Q: What does DFT-PBEsol give for Ir2NiSn (P4/mmm)?
A: The ΔEf is -0.03 eV/atom.